Simulation summary

crystal	symmetry	system	functional	remark	result
excess hydrogen atom in a-TiN	-	in one cell, at the highest saddle of the easiest endless path, with nearby atoms N 1.31, N 1.37, Ti 2.07, Ti 2.13, Ti 2.36, Ti 2.54, Ti 2.58 Å away, without zero-point energy	RPBE on rescaled r²SCAN geometries	not checked against measurements; for H in metallic glasses such barriers are mostly above the measured ones; a learned potential made the glass	permeation activation energy (per atom, referenced to gas-phase H2) 1.43 eV; diffusion activation energy 1.98 eV
gaseous SnMe3(Me-amd)	-	name: (N,N'-dimethylacetamidinato)trimethyltin	ωB97X-D3(BJ)	-	Hirshfeld partial charge on tin 0.56 e; least positive partial charge on a single methyl ligand from Hirshfeld population analysis -0.15 e; Hirshfeld charge per methyl ligand (most positive value) -0.12 e; Hirshfeld charge on the N,N'-dimethylacetamidinato ligand -0.17 e
w-aluminium nitride	-	B at an interstitial site, +3 charge state, 1 × 10²⁰ defects per cm³, excluding phonon scattering by free carriers	PBEsol (partly with r²SCAN force constants) + T-matrix and Boltzmann transport	the same calculation in r2SCAN missed its lab check on dopants that give free carriers; the defect's scattering is probably a little low; from a small supercell, whose images affect the defect strongly	average phonon-defect scattering rate at 2 THz 0.96 ns⁻¹; average phonon-defect scattering rate at 3 THz 6.9 ns⁻¹; average phonon-defect scattering rate at 4 THz 44 ns⁻¹; average phonon-defect scattering rate at 6 THz 170 ns⁻¹; average phonon-defect scattering rate at 8 THz 190 ns⁻¹; average phonon-defect scattering rate at 12 THz 200 ns⁻¹
rearranged OH-terminated amorphous SiO2 after adsorption of 1.4 HCl/nm²	-	periodic surface cell, 1.45 nm² in area	r²SCAN+rVV10	a rebuilt layer, which a real surface needn't reach; from a provisional projection; one patch of a glass that a learned potential made	Cl-Si ICOHP (avg.), added Cl attached to 1 Si -8.22 eV; mean Cl-Si bond order (ICOBI) for added Cl bonded to 1 Si 0.91
bare W(110)	-	F atom (bonded to 2 W of the surface) of the adsorbed product of the step WF6 → WF5* + F*, coverage 0.88 per nm²	r²SCAN on r²SCAN+rVV10 geometries	the product may have lower forms	ground-state QTAIM charge of F -0.72 e; final-state Bader charge of F, including the core-hole charge -0.06 e; increase in the adsorbate's Bader electron population with the core hole (an overestimate of the charge transfer) 0.40
gas-phase reaction ZrCp2Me2 + NH3 → ZrCpMe2(NH2) + CpH	-	-	transition-state theory on ωB97M-V//PBE0-D3(BJ)	not checked against measurements; the barrier from the reactants' complex may be much higher	log10 of the pseudo-first-order rate coefficient (s⁻¹) at 200 °C under 100 Pa of the co-reactant -14.4; log10 of the pseudo-first-order rate coefficient (s⁻¹) at 300 °C under 100 Pa of the co-reactant -11.4; log10 of the pseudo-first-order rate coefficient (s⁻¹) at 400 °C under 100 Pa of the co-reactant -9.3
cubic copper	#225	Cl substituting for Cu at the unstable stacking fault for 1/6[11-2] slip on (111)	RPBE on r²SCAN geometries	not checked against measurements	segregation energy at the site closest to the fault plane (negative = bound) -0.185 eV
orthorhombic NbNiB2	#62	geometry optimized at the r²SCAN level, axis convention b < a < c	HSE06	-	ρλ along the a axis at constant λ 16.0 ×10⁻¹⁶ Ω m²; resistivity–mean free path product for transport along b, constant-λ approximation 21.3 ×10⁻¹⁶ Ω m²; c-axis ρ₀λ figure of merit in the constant-mean-free-path approximation 52.4 ×10⁻¹⁶ Ω m²; ρ·λ (constant-MFP model, with ρ taken as 3/Tr σ) 23.3 ×10⁻¹⁶ Ω m²
gas-phase ligand exchange between SiCl(CH3)3 and AlH3 to form SiH(CH3)3 and AlH2Cl	-	-	r²SCAN-D4//ωB97X-D3(BJ)	not checked against measurements	activation enthalpy ΔH‡ at 298 K for the singlet pathway from isolated reactants -2.8 kJ/mol
zinc-blende AlAs	F-43m	H on As's site, neutral, H relaxed off the site, like an interstitial beside a vacancy	PBEsol	-	minimum principal value of the onsite force-constant tensor Φii of the hydrogen atom 1.3 eV/Å²; middle eigenvalue of the on-site force-constant matrix of H 1.5 eV/Å²; maximum principal value of the onsite force-constant tensor Φii of the hydrogen atom 5.0 eV/Å²
cubic molybdenum	#229	copper as a solute on the (110) face, unreconstructed vicinal (5 4 -1) surface, steps along [1-11], terrace width 11.5 Å, one Cu per 8.1 Å of step length, relative to Cu substituting for a surface-layer Mo atom at the terrace center	PBEsol	not checked against measurements	relative energy of the solute on a step-edge Mo lattice site -0.32 eV; E_site (solute replacing top-layer Mo at the step foot) 0.62 eV; site energy as a step-attached adatom (extra Mo atom referenced to the bulk) -0.28 eV; site energy of the solute adsorbed on the terrace, with a bulk reservoir for the extra molybdenum atom 0.30 eV
gas-phase reaction CoCp(CO)2 → CoCp(CO) + CO	-	-	RPBE//PBE0-D3(BJ)	the same calculation in ωB97M-V missed its lab check	molar enthalpy of reaction at 298 K 179.3 kJ/mol